Relaxed structures from a DFT study of these cases:
- MoCl5 adsorbed on a full inhibitor layer of (dimethylamino)trimethylsilane (bound by SiMe3(NMe2) + H* → SiC3H9* + C2H7N; 2.3 per nm²) on hydroxylated rutile SnO2(110), with 4.7 terminal OH and 4.7 bridging OH per nm²
- the reaction O-H* + MoCl5 → O-MoCl4* + HCl at a full inhibitor layer of (dimethylamino)trimethylsilane (bound by SiMe3(NMe2) + H* → SiC3H9* + C2H7N; 2.3 per nm²) on hydroxylated rutile SnO2(110), with 4.7 terminal OH and 4.7 bridging OH per nm²
- the reaction O-[C3H9Si]* + MoCl5 → O-MoCl4* + [C3H9Si]Cl at a full inhibitor layer of (dimethylamino)trimethylsilane (bound by SiMe3(NMe2) + H* → SiC3H9* + C2H7N; 2.3 per nm²) on hydroxylated rutile SnO2(110), with 4.7 terminal OH and 4.7 bridging OH per nm²
- MoCl5 adsorbed on a full inhibitor layer of (dimethylamino)trimethylsilane (bound by SiMe3(NMe2) + H* → SiC3H9* + C2H7N; 2.3 per nm²), less one molecule per cell, on hydroxylated rutile SnO2(110), with 4.7 terminal OH and 4.7 bridging OH per nm²
- the reaction O-H* + MoCl5 → O-MoCl4* + HCl at a full inhibitor layer of (dimethylamino)trimethylsilane (bound by SiMe3(NMe2) + H* → SiC3H9* + C2H7N; 2.3 per nm²), less one molecule per cell, on hydroxylated rutile SnO2(110), with 4.7 terminal OH and 4.7 bridging OH per nm²
- the reaction O-[C3H9Si]* + MoCl5 → O-MoCl4* + [C3H9Si]Cl at a full inhibitor layer of (dimethylamino)trimethylsilane (bound by SiMe3(NMe2) + H* → SiC3H9* + C2H7N; 2.3 per nm²), less one molecule per cell, on hydroxylated rutile SnO2(110), with 4.7 terminal OH and 4.7 bridging OH per nm²

They can include metastable forms and reference structures, such as a clean host or a free molecule. Learned potentials proposed many of the starting structures, and made any amorphous part.

A slab (C6Cl5H40MoO108Si2Sn48, net moment 1 μB), relaxed in r2SCAN+rVV10 with the first 90 atoms held:
210
Lattice="11.7086 0 0 4.0184 10.9974 0 0 0 32.5" pbc="T T F"
H 0.828 0.143 6.004
H 3.453 1.976 6.006
H 6.062 3.806 6
H 8.692 5.643 6.003
H 11.317 7.475 6.007
H 13.927 9.304 6.001
O 2.922 1.295 6.444
O 5.537 3.125 6.444
O 8.164 4.962 6.444
O 10.786 6.794 6.445
O 13.402 8.622 6.445
O 4.319 10.459 6.444
H 6.565 1.755 6.693
H 9.187 3.588 6.692
H 11.807 5.422 6.694
H 2.718 7.256 6.695
H 5.341 9.089 6.694
H 7.963 10.921 6.693
O 7.095 1.01 7.107
O 9.716 2.843 7.107
O 12.337 4.676 7.109
O 3.249 6.51 7.108
O 5.871 8.343 7.108
O 8.492 10.176 7.108
O 9.669 0.12 8.24
O 12.29 1.953 8.241
O 3.202 3.786 8.242
O 5.824 5.619 8.24
O 8.445 7.452 8.241
O 11.066 9.284 8.242
Sn 2.659 1.777 8.392
Sn 5.279 3.61 8.392
Sn 7.901 5.443 8.391
Sn 10.522 7.275 8.392
Sn 13.143 9.109 8.392
Sn 4.056 10.942 8.392
Sn 8.5 1.793 8.464
Sn 11.122 3.626 8.466
Sn 2.034 5.459 8.466
Sn 4.655 7.292 8.465
Sn 7.277 9.125 8.466
Sn 9.898 10.958 8.466
O 4.719 1.633 8.638
O 7.339 3.466 8.635
O 9.961 5.299 8.638
O 12.582 7.132 8.639
O 3.494 8.965 8.635
O 6.116 10.798 8.637
O 7.262 0.776 9.745
O 9.883 2.609 9.745
O 12.504 4.442 9.746
O 3.417 6.274 9.745
O 6.038 8.107 9.745
O 8.659 9.94 9.746
O 11.658 0.071 10.449
O 2.571 1.904 10.45
O 5.192 3.738 10.449
O 7.813 5.571 10.449
O 10.434 7.403 10.45
O 13.055 9.236 10.45
Sn 1.314 0.911 11.747
O 5.114 1.058 11.712
Sn 3.936 2.744 11.747
O 7.735 2.891 11.712
Sn 6.556 4.577 11.747
O 10.356 4.724 11.713
Sn 9.178 6.41 11.747
O 12.977 6.557 11.713
Sn 11.799 8.243 11.747
O 3.89 8.39 11.713
Sn 14.42 10.076 11.748
O 6.511 10.223 11.714
Sn 7.173 0.905 11.802
Sn 9.794 2.737 11.802
Sn 12.415 4.57 11.802
Sn 3.328 6.403 11.802
Sn 5.949 8.236 11.802
Sn 8.57 10.069 11.803
O 9.226 0.759 11.857
O 11.847 2.592 11.857
O 2.76 4.425 11.858
O 5.381 6.258 11.858
O 8.002 8.091 11.858
O 10.623 9.924 11.857
O 2.657 1.782 13.054
O 5.278 3.615 13.054
O 7.899 5.448 13.054
O 10.52 7.281 13.055
O 13.141 9.114 13.055
O 4.054 10.947 13.054
O 7.124 0.973 13.849
O 9.748 2.807 13.85
O 12.355 4.635 13.848
O 3.275 6.477 13.837
O 5.907 8.315 13.847
O 8.522 10.137 13.85
O 3.174 3.832 15.04
O 5.796 5.667 15.034
Sn 11.696 0.02 15.102
O 9.644 0.16 15.054
Sn 2.607 1.852 15.101
O 12.262 1.999 15.051
Sn 5.23 3.686 15.098
Sn 7.848 5.516 15.104
Sn 13.702 5.506 15.131
Sn 4.627 7.349 15.129
Sn 10.47 7.35 15.098
O 8.415 7.494 15.05
Sn 13.094 9.182 15.105
O 11.043 9.328 15.057
Sn 5.841 0.011 15.162
O 4.665 1.7 15.186
Sn 8.47 1.846 15.155
O 7.288 3.532 15.189
Sn 11.081 3.677 15.172
O 9.906 5.364 15.187
O 12.532 7.196 15.19
O 3.444 9.028 15.188
Sn 7.246 9.18 15.168
O 6.064 10.864 15.191
O 7.216 0.85 16.446
O 3.366 6.353 16.414
O 9.832 2.678 16.462
O 12.455 4.535 16.458
O 5.965 8.189 16.459
O 8.607 10.007 16.458
O 5.141 3.828 17.149
O 11.623 0.123 17.163
O 2.508 1.991 17.157
O 7.744 5.651 17.162
O 10.398 7.453 17.151
O 13.027 9.288 17.174
O 5.047 1.115 18.198
O 10.304 4.78 18.233
O 7.692 2.96 18.268
O 12.965 6.636 18.327
O 3.813 8.428 18.33
O 6.472 10.288 18.274
Sn 1.289 0.959 18.442
Sn 3.911 2.79 18.425
Sn 9.146 6.449 18.435
Sn 3.285 6.457 18.435
Sn 11.753 8.291 18.432
Sn 7.114 0.98 18.493
Sn 9.741 2.812 18.541
Sn 6.521 4.619 18.45
Sn 12.364 4.639 18.517
Sn 5.904 8.305 18.516
Sn 8.519 10.14 18.537
Sn 14.389 10.139 18.45
O 9.198 0.813 18.646
O 2.743 4.476 18.637
O 7.981 8.126 18.645
O 10.585 9.963 18.627
O 11.824 2.626 18.671
O 5.334 6.297 18.68
O 2.69 1.755 19.795
O 5.3 3.57 19.784
O 7.924 5.414 19.796
O 10.558 7.233 19.78
O 13.088 9.174 19.752
O 4.095 10.896 19.798
H 3.219 1.03 20.231
H 5.836 2.801 20.183
H 8.445 4.677 20.23
H 11.096 6.496 20.213
H 4.612 10.147 20.23
O 6.736 1.463 20.407
O 12.095 5.14 20.435
O 5.653 8.841 20.426
O 9.492 3.299 20.465
O 8.36 10.652 20.469
O 3.09 6.696 20.551
H 13.081 9.024 20.717
H 6.119 0.807 20.771
H 11.618 4.454 20.921
H 5.557 8.133 21.076
H 7.694 7.698 21.432
H 8.6 0.436 21.506
H 10.37 0.416 21.699
Si 9.48 2.693 22.019
H 9.365 7.834 21.979
Si 8.327 10.062 22.034
C 9.435 0.834 22.079
C 8.349 8.201 22.14
Mo 3.063 6.815 22.264
H 5.92 10.615 22.314
H 11.953 2.852 22.356
H 7.082 3.222 22.398
Cl 12.598 7.746 22.48
H 10.779 10.219 22.452
Cl 5.228 6.009 22.602
H 2.945 0.951 22.85
H 8.117 4.585 22.841
C 6.847 10.86 22.836
C 11.059 3.23 22.864
C 8.03 3.494 22.865
C 9.877 10.64 22.905
H 5.967 0.728 22.953
H 11.151 4.315 22.963
H 9.325 0.5 23.115
H 8.044 7.896 23.146
Cl 3.796 8.813 23.093
Cl 2.296 5.024 23.453
H 11.085 2.822 23.878
H 7.969 3.199 23.915
H 9.849 10.279 23.938
H 6.738 10.539 23.875
H 4.216 3.756 24.177
Cl 4.789 2.753 24.749

A slab (C6Cl4H39MoO108Si2Sn48, net moment 1 μB), relaxed in r2SCAN+rVV10 with the first 90 atoms held:
208
Lattice="11.7086 0 0 4.0184 10.9974 0 0 0 32.5" pbc="T T F"
H 0.828 0.143 6.004
H 3.453 1.976 6.006
H 6.062 3.806 6
H 8.692 5.643 6.003
H 11.317 7.475 6.007
H 13.927 9.304 6.001
O 2.922 1.295 6.444
O 5.537 3.125 6.444
O 8.164 4.962 6.444
O 10.786 6.794 6.445
O 13.402 8.622 6.445
O 4.319 10.459 6.444
H 6.565 1.755 6.693
H 9.187 3.588 6.692
H 11.807 5.422 6.694
H 2.718 7.256 6.695
H 5.341 9.089 6.694
H 7.963 10.921 6.693
O 7.095 1.01 7.107
O 9.716 2.843 7.107
O 12.337 4.676 7.109
O 3.249 6.51 7.108
O 5.871 8.343 7.108
O 8.492 10.176 7.108
O 9.669 0.12 8.24
O 12.29 1.953 8.241
O 3.202 3.786 8.242
O 5.824 5.619 8.24
O 8.445 7.452 8.241
O 11.066 9.284 8.242
Sn 2.659 1.777 8.392
Sn 5.279 3.61 8.392
Sn 7.901 5.443 8.391
Sn 10.522 7.275 8.392
Sn 13.143 9.109 8.392
Sn 4.056 10.942 8.392
Sn 8.5 1.793 8.464
Sn 11.122 3.626 8.466
Sn 2.034 5.459 8.466
Sn 4.655 7.292 8.465
Sn 7.277 9.125 8.466
Sn 9.898 10.958 8.466
O 4.719 1.633 8.638
O 7.339 3.466 8.635
O 9.961 5.299 8.638
O 12.582 7.132 8.639
O 3.494 8.965 8.635
O 6.116 10.798 8.637
O 7.262 0.776 9.745
O 9.883 2.609 9.745
O 12.504 4.442 9.746
O 3.417 6.274 9.745
O 6.038 8.107 9.745
O 8.659 9.94 9.746
O 11.658 0.071 10.449
O 2.571 1.904 10.45
O 5.192 3.738 10.449
O 7.813 5.571 10.449
O 10.434 7.403 10.45
O 13.055 9.236 10.45
Sn 1.314 0.911 11.747
O 5.114 1.058 11.712
Sn 3.936 2.744 11.747
O 7.735 2.891 11.712
Sn 6.556 4.577 11.747
O 10.356 4.724 11.713
Sn 9.178 6.41 11.747
O 12.977 6.557 11.713
Sn 11.799 8.243 11.747
O 3.89 8.39 11.713
Sn 14.42 10.076 11.748
O 6.511 10.223 11.714
Sn 7.173 0.905 11.802
Sn 9.794 2.737 11.802
Sn 12.415 4.57 11.802
Sn 3.328 6.403 11.802
Sn 5.949 8.236 11.802
Sn 8.57 10.069 11.803
O 9.226 0.759 11.857
O 11.847 2.592 11.857
O 2.76 4.425 11.858
O 5.381 6.258 11.858
O 8.002 8.091 11.858
O 10.623 9.924 11.857
O 2.657 1.782 13.054
O 5.278 3.615 13.054
O 7.899 5.448 13.054
O 10.52 7.281 13.055
O 13.141 9.114 13.055
O 4.054 10.947 13.054
O 7.124 0.972 13.85
O 9.748 2.807 13.85
O 12.355 4.635 13.848
O 3.276 6.477 13.837
O 5.908 8.315 13.848
O 8.522 10.137 13.85
O 3.175 3.831 15.04
O 5.797 5.667 15.034
Sn 11.696 0.019 15.102
O 9.644 0.16 15.054
Sn 2.607 1.852 15.1
O 12.262 1.998 15.052
Sn 5.23 3.686 15.098
Sn 7.849 5.516 15.104
Sn 13.702 5.506 15.131
Sn 4.628 7.349 15.13
Sn 10.47 7.35 15.098
O 8.415 7.494 15.051
Sn 13.094 9.182 15.106
O 11.043 9.328 15.057
Sn 5.841 0.012 15.162
O 4.665 1.7 15.186
Sn 8.47 1.846 15.155
O 7.288 3.532 15.189
Sn 11.081 3.676 15.172
O 9.906 5.364 15.188
O 12.532 7.196 15.19
O 3.444 9.028 15.189
Sn 7.246 9.18 15.167
O 6.064 10.863 15.192
O 7.217 0.85 16.446
O 3.366 6.353 16.413
O 9.832 2.677 16.463
O 12.455 4.535 16.457
O 5.966 8.19 16.46
O 8.607 10.007 16.458
O 5.143 3.826 17.149
O 11.622 0.122 17.164
O 2.509 1.989 17.155
O 7.746 5.65 17.163
O 10.399 7.453 17.151
O 13.025 9.289 17.174
O 5.049 1.115 18.199
O 10.303 4.778 18.236
O 7.694 2.96 18.273
O 12.965 6.636 18.326
O 3.815 8.429 18.327
O 6.474 10.288 18.279
Sn 1.289 0.958 18.441
Sn 3.911 2.789 18.423
Sn 9.148 6.448 18.436
Sn 3.287 6.456 18.433
Sn 11.754 8.29 18.433
Sn 7.116 0.979 18.494
Sn 9.743 2.81 18.542
Sn 6.522 4.619 18.453
Sn 12.365 4.639 18.516
Sn 5.905 8.304 18.517
Sn 8.519 10.141 18.537
Sn 14.389 10.135 18.452
O 9.2 0.811 18.646
O 2.744 4.476 18.634
O 7.983 8.127 18.649
O 10.584 9.962 18.628
O 11.825 2.625 18.67
O 5.336 6.295 18.673
O 2.689 1.756 19.793
O 5.3 3.566 19.782
O 7.925 5.415 19.799
O 10.559 7.231 19.781
O 13.079 9.182 19.757
O 4.098 10.892 19.798
H 3.221 1.032 20.225
H 5.836 2.8 20.181
H 8.444 4.68 20.235
H 11.098 6.494 20.214
H 4.613 10.143 20.231
O 6.741 1.456 20.41
O 12.093 5.134 20.433
O 5.656 8.828 20.429
O 9.497 3.289 20.47
O 3.099 6.708 20.538
O 8.362 10.667 20.471
H 13.113 8.952 20.708
H 6.116 0.802 20.764
H 11.608 4.449 20.913
H 5.582 8.107 21.07
H 8.632 0.412 21.493
H 7.739 7.722 21.46
H 10.397 0.394 21.713
Si 9.499 2.673 22.019
H 9.41 7.909 21.997
Si 8.305 10.102 22.041
C 9.458 0.814 22.078
C 8.383 8.245 22.164
H 11.972 2.842 22.343
Mo 3.121 6.78 22.256
H 5.877 10.611 22.276
H 7.102 3.183 22.409
Cl 5.317 6.004 22.457
Cl 12.645 7.713 22.474
H 10.742 10.367 22.54
H 2.865 0.967 22.816
C 6.791 10.874 22.81
C 11.081 3.213 22.86
C 8.046 3.453 22.885
H 8.123 4.544 22.883
H 5.847 0.843 22.987
H 11.174 4.297 22.968
C 9.805 10.75 22.954
H 9.333 0.482 23.113
H 8.093 7.934 23.172
Cl 3.845 8.74 23.181
Cl 2.415 4.971 23.418
H 6.669 10.553 23.847
H 11.114 2.794 23.87
H 7.996 3.133 23.929
H 9.755 10.4 23.989

A slab (C6Cl5H40MoO108Si2Sn48, net moment 1 μB), relaxed in r2SCAN+rVV10 with the first 90 atoms held:
210
Lattice="11.7086 0 0 4.0184 10.9974 0 0 0 32.5" pbc="T T F"
H 0.828 0.143 6.004
H 3.453 1.976 6.006
H 6.062 3.806 6
H 8.692 5.643 6.003
H 11.317 7.475 6.007
H 13.927 9.304 6.001
O 2.922 1.295 6.444
O 5.537 3.125 6.444
O 8.164 4.962 6.444
O 10.786 6.794 6.445
O 13.402 8.622 6.445
O 4.319 10.459 6.444
H 6.565 1.755 6.693
H 9.187 3.588 6.692
H 11.807 5.422 6.694
H 2.718 7.256 6.695
H 5.341 9.089 6.694
H 7.963 10.921 6.693
O 7.095 1.01 7.107
O 9.716 2.843 7.107
O 12.337 4.676 7.109
O 3.249 6.51 7.108
O 5.871 8.343 7.108
O 8.492 10.176 7.108
O 9.669 0.12 8.24
O 12.29 1.953 8.241
O 3.202 3.786 8.242
O 5.824 5.619 8.24
O 8.445 7.452 8.241
O 11.066 9.284 8.242
Sn 2.659 1.777 8.392
Sn 5.279 3.61 8.392
Sn 7.901 5.443 8.391
Sn 10.522 7.275 8.392
Sn 13.143 9.109 8.392
Sn 4.056 10.942 8.392
Sn 8.5 1.793 8.464
Sn 11.122 3.626 8.466
Sn 2.034 5.459 8.466
Sn 4.655 7.292 8.465
Sn 7.277 9.125 8.466
Sn 9.898 10.958 8.466
O 4.719 1.633 8.638
O 7.339 3.466 8.635
O 9.961 5.299 8.638
O 12.582 7.132 8.639
O 3.494 8.965 8.635
O 6.116 10.798 8.637
O 7.262 0.776 9.745
O 9.883 2.609 9.745
O 12.504 4.442 9.746
O 3.417 6.274 9.745
O 6.038 8.107 9.745
O 8.659 9.94 9.746
O 11.658 0.071 10.449
O 2.571 1.904 10.45
O 5.192 3.738 10.449
O 7.813 5.571 10.449
O 10.434 7.403 10.45
O 13.055 9.236 10.45
Sn 1.314 0.911 11.747
O 5.114 1.058 11.712
Sn 3.936 2.744 11.747
O 7.735 2.891 11.712
Sn 6.556 4.577 11.747
O 10.356 4.724 11.713
Sn 9.178 6.41 11.747
O 12.977 6.557 11.713
Sn 11.799 8.243 11.747
O 3.89 8.39 11.713
Sn 14.42 10.076 11.748
O 6.511 10.223 11.714
Sn 7.173 0.905 11.802
Sn 9.794 2.737 11.802
Sn 12.415 4.57 11.802
Sn 3.328 6.403 11.802
Sn 5.949 8.236 11.802
Sn 8.57 10.069 11.803
O 9.226 0.759 11.857
O 11.847 2.592 11.857
O 2.76 4.425 11.858
O 5.381 6.258 11.858
O 8.002 8.091 11.858
O 10.623 9.924 11.857
O 2.657 1.782 13.054
O 5.278 3.615 13.054
O 7.899 5.448 13.054
O 10.52 7.281 13.055
O 13.141 9.114 13.055
O 4.054 10.947 13.054
O 9.746 2.8 13.844
O 12.369 4.634 13.842
O 3.287 6.467 13.843
O 5.913 8.3 13.85
O 7.124 0.959 13.855
O 8.532 10.132 13.855
Sn 11.698 0.012 15.096
O 9.642 0.164 15.055
Sn 2.614 1.843 15.098
Sn 8.465 1.842 15.149
O 12.265 1.994 15.053
Sn 5.235 3.679 15.099
Sn 11.086 3.67 15.142
O 3.179 3.827 15.064
Sn 7.851 5.51 15.103
Sn 13.712 5.51 15.142
O 5.798 5.66 15.064
Sn 10.475 7.347 15.102
O 8.421 7.486 15.073
Sn 13.097 9.18 15.099
O 11.044 9.328 15.071
Sn 5.845 0.01 15.187
O 4.672 1.697 15.175
O 7.292 3.528 15.173
O 9.911 5.358 15.189
O 12.531 7.194 15.177
Sn 4.624 7.346 15.153
O 3.443 9.026 15.163
Sn 7.253 9.177 15.17
O 6.065 10.857 15.182
O 12.43 4.538 16.434
O 3.345 6.363 16.443
O 7.203 0.906 16.477
O 9.805 2.715 16.453
O 5.976 8.19 16.452
O 8.607 10.017 16.475
O 11.617 0.108 17.144
O 2.555 1.935 17.144
O 5.203 3.755 17.158
O 7.782 5.575 17.169
O 10.412 7.431 17.162
O 13.03 9.283 17.152
O 3.842 8.442 18.247
O 5.056 1.097 18.288
O 12.899 6.587 18.321
O 6.5 10.281 18.32
Sn 1.298 0.921 18.411
Sn 3.918 2.777 18.422
O 10.314 4.772 18.413
Sn 9.133 6.455 18.42
Sn 11.777 8.289 18.435
Sn 14.392 10.108 18.442
Sn 7.13 0.979 18.543
O 11.839 2.603 18.51
Sn 9.793 2.779 18.511
O 7.764 2.978 18.46
Sn 6.516 4.615 18.47
Sn 12.389 4.603 18.475
Sn 3.269 6.474 18.503
Sn 5.895 8.294 18.511
O 2.756 4.462 18.581
O 5.33 6.278 18.625
O 7.955 8.117 18.583
O 10.639 9.971 18.587
Sn 8.544 10.116 18.578
O 9.215 0.802 18.67
O 2.655 1.783 19.728
O 5.3 3.559 19.806
O 7.822 5.564 19.774
O 10.445 7.36 19.755
O 13.169 9.06 19.792
O 4.08 10.898 19.769
H 5.833 2.793 20.208
H 13.677 8.299 20.215
H 4.587 10.153 20.216
O 2.803 6.839 20.433
O 5.437 8.672 20.433
O 6.764 1.438 20.468
O 12.261 4.663 20.509
O 8.517 10.301 20.536
H 2.293 2.081 20.594
O 10.143 3.018 20.61
H 8.2 5.264 20.632
H 10.639 6.867 20.575
H 6.14 0.777 20.807
H 12.964 5.203 20.91
H 3.58 6.961 20.997
H 6.217 8.776 20.994
H 7.681 7.64 21.908
H 11.287 10.166 21.931
Mo 11.038 3.607 22.013
Cl 0.936 1.882 22.142
H 4.03 5.118 22.091
H 10.863 8.456 22.059
Si 8.801 9.879 22.102
Cl 9.597 5.565 22.15
H 5.34 6.303 22.312
C 10.598 9.457 22.4
H 6.229 3.067 22.629
C 7.719 8.451 22.642
C 4.534 5.763 22.817
H 4.973 1.241 22.883
H 6.698 8.765 22.882
H 3.306 0.667 22.985
C 4.349 0.378 23.13
H 3.808 6.483 23.202
H 7.43 4.197 23.256
Cl 12.492 4.925 23.324
C 6.555 3.604 23.524
H 10.793 9.485 23.476
H 8.117 8.008 23.56
Cl 9.945 2.659 23.751
H 4.491 0.172 24.194
Si 5.213 4.7 24.188
H 6.876 2.864 24.259
H 3.342 3.105 24.333
C 3.864 3.756 25.041
H 3.126 4.43 25.478
Cl 6.089 5.98 25.574
H 4.271 3.132 25.84

A slab (C3Cl4H31MoO108SiSn48, net moment 1 μB), relaxed in r2SCAN+rVV10 with the first 90 atoms held:
196
Lattice="11.7086 0 0 4.0184 10.9974 0 0 0 32.5" pbc="T T F"
H 0.828 0.143 6.004
H 3.453 1.976 6.006
H 6.062 3.806 6
H 8.692 5.643 6.003
H 11.317 7.475 6.007
H 13.927 9.304 6.001
O 2.922 1.295 6.444
O 5.537 3.125 6.444
O 8.164 4.962 6.444
O 10.786 6.794 6.445
O 13.402 8.622 6.445
O 4.319 10.459 6.444
H 6.565 1.755 6.693
H 9.187 3.588 6.692
H 11.807 5.422 6.694
H 2.718 7.256 6.695
H 5.341 9.089 6.694
H 7.963 10.921 6.693
O 7.095 1.01 7.107
O 9.716 2.843 7.107
O 12.337 4.676 7.109
O 3.249 6.51 7.108
O 5.871 8.343 7.108
O 8.492 10.176 7.108
O 9.669 0.12 8.24
O 12.29 1.953 8.241
O 3.202 3.786 8.242
O 5.824 5.619 8.24
O 8.445 7.452 8.241
O 11.066 9.284 8.242
Sn 2.659 1.777 8.392
Sn 5.279 3.61 8.392
Sn 7.901 5.443 8.391
Sn 10.522 7.275 8.392
Sn 13.143 9.109 8.392
Sn 4.056 10.942 8.392
Sn 8.5 1.793 8.464
Sn 11.122 3.626 8.466
Sn 2.034 5.459 8.466
Sn 4.655 7.292 8.465
Sn 7.277 9.125 8.466
Sn 9.898 10.958 8.466
O 4.719 1.633 8.638
O 7.339 3.466 8.635
O 9.961 5.299 8.638
O 12.582 7.132 8.639
O 3.494 8.965 8.635
O 6.116 10.798 8.637
O 7.262 0.776 9.745
O 9.883 2.609 9.745
O 12.504 4.442 9.746
O 3.417 6.274 9.745
O 6.038 8.107 9.745
O 8.659 9.94 9.746
O 11.658 0.071 10.449
O 2.571 1.904 10.45
O 5.192 3.738 10.449
O 7.813 5.571 10.449
O 10.434 7.403 10.45
O 13.055 9.236 10.45
Sn 1.314 0.911 11.747
O 5.114 1.058 11.712
Sn 3.936 2.744 11.747
O 7.735 2.891 11.712
Sn 6.556 4.577 11.747
O 10.356 4.724 11.713
Sn 9.178 6.41 11.747
O 12.977 6.557 11.713
Sn 11.799 8.243 11.747
O 3.89 8.39 11.713
Sn 14.42 10.076 11.748
O 6.511 10.223 11.714
Sn 7.173 0.905 11.802
Sn 9.794 2.737 11.802
Sn 12.415 4.57 11.802
Sn 3.328 6.403 11.802
Sn 5.949 8.236 11.802
Sn 8.57 10.069 11.803
O 9.226 0.759 11.857
O 11.847 2.592 11.857
O 2.76 4.425 11.858
O 5.381 6.258 11.858
O 8.002 8.091 11.858
O 10.623 9.924 11.857
O 2.657 1.782 13.054
O 5.278 3.615 13.054
O 7.899 5.448 13.054
O 10.52 7.281 13.055
O 13.141 9.114 13.055
O 4.054 10.947 13.054
O 9.749 2.8 13.843
O 12.369 4.635 13.844
O 3.287 6.468 13.845
O 7.123 0.956 13.853
O 5.912 8.298 13.851
O 8.532 10.131 13.855
Sn 11.7 0.014 15.094
O 9.642 0.163 15.056
Sn 2.615 1.842 15.101
Sn 8.463 1.841 15.142
O 12.267 1.997 15.055
Sn 5.232 3.68 15.1
Sn 11.089 3.673 15.146
O 3.177 3.825 15.062
Sn 7.851 5.51 15.101
Sn 13.712 5.508 15.141
O 5.796 5.661 15.064
Sn 10.476 7.342 15.1
O 8.424 7.487 15.074
Sn 13.097 9.18 15.096
O 11.042 9.324 15.078
Sn 5.844 0.009 15.186
O 4.671 1.696 15.175
O 7.289 3.528 15.173
O 9.911 5.356 15.179
O 12.534 7.194 15.18
Sn 4.623 7.346 15.16
O 3.443 9.026 15.164
Sn 7.252 9.176 15.168
O 6.066 10.859 15.182
O 9.808 2.709 16.443
O 12.431 4.549 16.447
O 3.341 6.354 16.447
O 7.201 0.905 16.47
O 5.974 8.202 16.455
O 8.602 10.02 16.474
O 11.626 0.112 17.139
O 2.551 1.942 17.154
O 5.184 3.764 17.16
O 7.786 5.58 17.16
O 10.43 7.4 17.163
O 13.034 9.28 17.15
O 3.818 8.432 18.227
O 5.048 1.103 18.284
O 6.497 10.285 18.342
Sn 1.293 0.93 18.422
Sn 3.913 2.781 18.436
O 7.753 2.976 18.431
O 10.301 4.772 18.385
Sn 9.13 6.455 18.426
O 12.91 6.594 18.393
Sn 11.776 8.298 18.418
Sn 14.4 10.115 18.431
Sn 7.127 0.981 18.536
O 11.83 2.609 18.52
Sn 9.781 2.779 18.493
Sn 6.519 4.617 18.457
Sn 12.369 4.612 18.496
Sn 3.281 6.467 18.506
Sn 5.896 8.301 18.517
O 9.212 0.799 18.644
O 2.743 4.468 18.635
O 5.344 6.283 18.6
O 7.962 8.123 18.587
O 10.64 9.973 18.564
Sn 8.54 10.124 18.574
O 2.647 1.787 19.749
O 10.516 7.299 19.749
O 5.304 3.567 19.805
O 7.823 5.558 19.756
O 13.156 9.092 19.796
O 4.082 10.892 19.764
H 5.835 2.805 20.215
H 4.611 10.137 20.193
H 13.645 8.389 20.287
O 5.489 8.748 20.428
O 6.771 1.427 20.46
O 12.163 4.587 20.526
O 3.121 6.943 20.473
O 8.616 10.311 20.527
H 2.267 2.11 20.596
O 10.038 2.972 20.586
H 8.179 5.284 20.643
H 10.267 7.655 20.617
H 6.127 0.773 20.781
H 4.852 8.095 20.764
H 12.598 5.318 20.985
H 3.158 6.205 21.093
H 11.29 9.695 21.733
Mo 10.881 3.551 22.019
H 7.536 7.744 21.988
Si 8.798 9.879 22.103
Cl 0.837 1.882 22.152
Cl 9.351 5.428 22.23
H 10.643 8.138 22.326
C 10.545 9.229 22.385
C 7.591 8.588 22.678
H 6.586 8.997 22.776
H 3.595 0.902 22.896
H 5.341 1.192 22.879
C 4.569 0.448 23.095
Cl 12.299 4.932 23.327
H 10.838 9.468 23.412
Cl 9.776 2.535 23.714
H 7.909 8.202 23.651
H 4.618 0.235 24.166
